Calculated properties

With transition-state theory on r2SCAN+rVV10, we obtain for the reaction O-H* + Hf(NO3)4 → O-Hf(NO3)3* + HNO3 on amorphous SiO2 with 4.1 OH per nm² (1.45 nm² cell, gas at 10 Pa) (remark: not checked against measurements; one patch of a glass that a learned potential made; the slab has a lower form) an Arrhenius activation energy for desorption of the gaseous product at 250 °C of 0.63 eV, a log10 of the product desorption prefactor in s⁻¹ (250 °C) of 18.0 and a log10[k_des(product) (s⁻¹)] at 250 °C of 11.9.
Calculations on the reaction [C2H3O2]* + Mo(cht)(CO)3 → [C2H3O2]Mo(cht)(CO)2* + CO (Mo(cht)(CO)3 = tricarbonyl(cycloheptatriene)molybdenum) at a full inhibitor layer of acetic acid (bound by AcOH + NH2* → C2H3O2* + NH3; 4.3 per nm²), less one molecule per cell, on a-Si3N4 surface bearing 4.3 NH2 groups and 4.3 NH groups per nm² (1.16 nm² cell, gas at 10 Pa) with transition-state theory on ωB97M-V//r2SCAN+rVV10 (remark: not checked against measurements; its edge-sharing tetrahedra may be unusually reactive; one patch of a glass that a learned potential made; the separated products may be too high; the slab has a lower form; with estimated vibrations) yield an Arrhenius activation energy for desorption of the gaseous product at 250 °C of 0.72 eV and a log10[k_des(product) (s⁻¹)] at 250 °C of 6.7.